Within PBE+D3(BJ), ReV3S6Se2 (P3m1, no. 156) is found to have a cell volume per atom of 17 Å^3/atom.
Mn9InGa2 (P-62m) (+2% biaxial strain in the (0001) plane) was studied in SCAN, where its net magnetization equals 2.2 μ_B/atom.
potassium aluminium tetrafluoride (I-4m2, no. 119) was studied in PBE (remark: without LO-TO splitting), where its highest optical phonon frequency at Γ equals 759 cm-1.
A free-standing 2D crystal of ordered WS1.5Se0.5 (+1% biaxial strain in its plane) was studied in PBE0@PBE, where its calculated energy band gap equals 2.8 eV.
Within PBEsol, PtBaSb (P-6m2, no. 187) is found to have a ΔH_f of -0.9 eV per atom.
Within PBE, TiSi2O6 (C2, no. 5) (-1.5% biaxial strain in the (001) plane) is found to have a cell length a of 9.337 Å, a lattice parameter b of 4.983 Å, a c lattice constant of 5.791 Å, a theoretical density of 2.466 g/cc, a mean NN distance of 1.652 Å and a minimum first-shell coordination distance d_min of O of 1.630 Å.
Within PBE, a sheet of Sn4Se3STe4 (-1% biaxial strain in its plane) is found to have an avg. in-plane σ_2D (tension > 0) of -0.727 N/m.
AlInO3 (P6_3/mmc, no. 194) (-0.75% biaxial strain in the (0001) plane) was studied in PET-OMAD-S (machine-learned potential), where its ΔE vs. the undeformed cell equals 1.353 meV atom⁻¹ and its average of the two in-plane principal stresses (tension taken as positive) equals -2.674 GPa.